r²SCAN with semicore states run on low-density amorphous InGaZnO4 (5.24 g/cm³), O atom (bonded to 2 In and 1 Zn at 1.89 to 2.09 Å), quenched, defect-free, sample ID 3 (remark: such values missed their lab check; a learned potential made the glass; the sign means little, as η is near 1) finished: ¹⁷O C_Q = -3.16 MHz